DFT results

rev-vdW-DF2 predicts that cyclo[CCH(O)CH2CH2CCHCH2CH2](ads) on Ru(0001) has a d_min(O–Ru), adsorbate O to surface Ru of 1.96 Å, a d_min(C–Ru), adsorbate C to surface Ru of 2.08 Å, a d_min(H–Ru), adsorbate H to surface Ru of 1.89 Å, a d(O–C) in the adsorbate of 1.42 Å, a maximum C–C bond distance in the adsorbate of 1.55 Å and a d(C–H) in the adsorbate of 1.16 Å.